Simulation summary

AgScGeS4 (I-4), on the lattice of AgAlGeS4 by PET-OMAD-S (machine-learned potential) (remark: without LO-TO splitting) => highest-frequency Γ mode without LO–TO splitting 390 1/cm
yttrium tantalum arsenide YTaAs (I4/mmm), under biaxial strain of +0.75% in the (001) plane by HSE06 hybrid DFT (remark: without LO-TO splitting) => highest-frequency Γ mode without LO–TO splitting 219 1/cm
CdPbN2 (I-42d) by vdW-DF-cx (remark: without LO-TO splitting) => highest-frequency Γ mode without LO–TO splitting 538 1/cm
Cd4SSe2Te (P3m1) by DFT (PBEsol) (remark: without LO-TO splitting) => highest-frequency Γ mode without LO–TO splitting 271 1/cm
WAg8 (I4/mmm) by SevenNet-l3i5 (machine-learned potential) (remark: without LO-TO splitting) => highest-frequency Γ mode without LO–TO splitting 180 1/cm
radium zinc tungsten oxide Ra₂ZnWO₆ (Fm-3m) by DFT-LDA (remark: without LO-TO splitting) => highest-frequency Γ mode without LO–TO splitting 793 1/cm
YScAg4 (C2/m), +0.5% biaxial strain in the (010) plane by SevenNet-0 (machine-learned potential) (remark: without LO-TO splitting) => highest-frequency Γ mode without LO–TO splitting 207 1/cm
hafnium ruthenium carbide HfRuC (P-62m) by DFT (PBEsol) (remark: without LO-TO splitting) => highest-frequency Γ mode without LO–TO splitting 448 1/cm
Ag3TaSSe3 (R3m) by PET-MAD-S 1.6+D3(BJ) (machine-learned potential) (remark: without LO-TO splitting) => highest-frequency Γ mode without LO–TO splitting 380 1/cm
Mo-Cu-Ag compound Mo₆CuAg (Pm-3) by PET-OMat-S (machine-learned potential) (remark: without LO-TO splitting) => highest-frequency Γ mode without LO–TO splitting 238 1/cm
VCo3S4 (P-43m), on the lattice of VCo3Se4 by HSE06 hybrid DFT (remark: without LO-TO splitting) => highest-frequency Γ mode without LO–TO splitting 464 1/cm
chromium tantalum carbide Cr₂Ta₂C₃ (C2/m) by r2SCAN meta-GGA (remark: without LO-TO splitting) => highest-frequency Γ mode without LO–TO splitting 764 1/cm
Sc₂GeTe (P6₃/mmc) by MACE-MPA-0 (machine-learned potential) (remark: without LO-TO splitting) => highest-frequency Γ mode without LO–TO splitting 246 1/cm
rhodium bromide RhBr₃ (C2/m) by DFT-LDA (remark: without LO-TO splitting) => highest-frequency Γ mode without LO–TO splitting 268 1/cm
Mg-Rh-In compound Mg₂Rh₃In (Cmmm), -2.25% uniaxial deformation along [100] by HSE12s (remark: without LO-TO splitting) => highest-frequency Γ mode without LO–TO splitting 320 1/cm
zinc zirconium oxide ZnZrO₃ (R3c) by r2SCAN meta-GGA (remark: without LO-TO splitting) => highest-frequency Γ mode without LO–TO splitting 737 1/cm